DFT results

Crystal & Symmetry & Functional & Result \\
\hline
tetragonal ScLiK$_2$Br$_6$ & P4/mcc & r2SCAN meta-GGA & volume 29.9 Å3/atom \\
tetragonal cadmium oxide & P4$_2$/mmc & HSE06 hybrid DFT & density of states N(E) averaged over approximately E$_F$ ± 0.2 eV 0.026 states/eV per atom \\